Calculations on CsAl$_3$Sb$_2$Te$_2$ [P4$_2$/mmc] with HSE06 yield a calculated E$_{gap}$ of 1.74 eV.